Formula  Space group  Case  Theory  Remark  Result
baddeleyite-type HfO2  -  C–Ta complex (C_O–Ta_Hf), charge -2, spin 1/2, on the O site with 4 Hf at a mean 2.20 Å, about C1 symmetry, nucleus: Hf with 7 O at 2.05 to 2.26 Å, 3.43 Å from the atom with the most spin  DD-PBE0 on HSE06 geometries  hardly checked against measurements for such a metal; the isotropic part lacks core polarization  isotropic ¹⁷⁷Hf hyperfine coupling a 14.3 MHz; axial ¹⁷⁷Hf hyperfine coupling b (A∥ = a + 2b) 0.27 MHz
WO3  P21/c  substitutional Er on the W site (Er_W)  DD-RSH-CAM  4f levels left out  transition level above valence band (+1/0) 1.44 eV; transition level below conduction band (+1/0) 2.42 eV